Simulation summary

(11-20) Zn<sub>3</sub>Mg<sub>2</sub>Se<sub>4</sub>Te surface in R3m, 8.2 Å film by WC -> electron affinity (EA) 3.50 eV